At the DFT-LDA level, altaite (lead telluride) (+3.6% uniaxial strain along [111]) shows a strain energy of 5.592 meV/atom and an applied uniaxial stress (σ > 0 for tension) of 1.578 GPa.
According to DFT-LDA, ordered In<sub>0.75</sub>Ga<sub>0.25</sub>P<sub>0.75</sub>As<sub>0.25</sub> (#6) (-0.75% biaxial strain in the (001) plane) has a strain energy of 1.270 meV/atom and a mean in-plane stress (negative in compression) of -1.059 GPa.
According to r2SCAN meta-GGA, Ga2Te5 (I4/m) (+1.2% uniaxial strain along [001]) has a strain energy of 0.864 meV/atom and an applied uniaxial stress (σ > 0 for tension) of 0.706 GPa.
At the mBEEF level, BiGaMg<sub>2</sub>O<sub>6</sub> (#146) (-4.5% biaxial strain in the (10-10) plane) shows a strain energy of 42.87 meV/atom and a mean in-plane stress (negative in compression) of -14.35 GPa.
According to MACE-MPA-0+D3(BJ) (machine-learned potential), AsGa<sub>4</sub>In<sub>3</sub>P<sub>6</sub> (#160) (-3% biaxial strain in the (0001) plane) has a strain energy of 20.06 meV/atom and a mean in-plane stress (negative in compression) of -4.812 GPa.
At the r²SCAN-L level, Al<sub>2</sub>InN<sub>3</sub> (#156) (+2% uniaxial strain along [0001], other dimensions held) shows a strain energy of 5.431 meV/atom and an applied uniaxial stress (σ > 0 for tension) of 7.544 GPa.
At the r2SCAN meta-GGA level, ordered CaSe<sub>0.25</sub>Te<sub>0.75</sub> (#65) (+3% uniaxial strain along [010], other dimensions held) shows a strain energy of 7.281 meV/atom and an applied uniaxial stress (σ > 0 for tension) of 2.365 GPa.
At the PET-MAD-S 1.6 (machine-learned potential) level, lead dioxide (PbO<sub>2</sub>) (#141) (+1.5% biaxial strain in the (100) plane) shows a strain energy of 4.128 meV/atom and a mean in-plane stress (negative in compression) of 2.744 GPa.
At the PET-MAD-S 1.6 (machine-learned potential) level, FrPtF6 (R-3m) (+2% biaxial strain in the (0001) plane, other dimensions held) (remark: doubtful: it relaxed to a cell whose proportions differ from the given one's by over 8%) shows a strain energy of 2.157 meV/atom and a mean in-plane stress (negative in compression) of 0.884 GPa.
According to r2SCAN meta-GGA, ordered chalcopyrite zinc tin phosphide (+1.6% uniaxial strain along [001]) has a strain energy of 1.454 meV/atom and an applied uniaxial stress (σ > 0 for tension) of 1.304 GPa.
At the DFT-LDA level, tungsten ditelluride (WTe<sub>2</sub>) (#160) (+1.5% biaxial strain in the (0001) plane) shows a strain energy of 5.304 meV/atom and a mean in-plane stress (negative in compression) of 2.348 GPa.
According to PET-MAD-S 1.6+D3(BJ) (machine-learned potential), Br<sub>2</sub>HY (#194) (+2.4% biaxial strain in the (0001) plane) has a strain energy of 9.806 meV/atom and a mean in-plane stress (negative in compression) of 2.859 GPa.
At the PET-OMAD-S (machine-learned potential) level, rutile GeO2 (P42/mnm) (+2% biaxial strain in the (110) plane) shows a strain energy of 14.09 meV/atom and a mean in-plane stress (negative in compression) of 11.44 GPa.
According to PET-OMAD-S (machine-learned potential), ordered Cd<sub>0.25</sub>Hg<sub>0.75</sub>S<sub>0.25</sub>Te<sub>0.75</sub> (#38) (-0.8% biaxial strain in the (001) plane) has a strain energy of 0.412 meV/atom and a mean in-plane stress (negative in compression) of -0.263 GPa.
According to DFT-LDA, ordered Sn<sub>0.0625</sub>Ge<sub>0.75</sub>Si<sub>0.1875</sub> (#156) (-1.5% biaxial strain in the (0001) plane) has a strain energy of 5.402 meV/atom and a mean in-plane stress (negative in compression) of -2.598 GPa.
At the r²SCAN-L level, Li2O (Fm-3m) (+2.4% biaxial strain in the (110) plane) shows a strain energy of 6.183 meV/atom.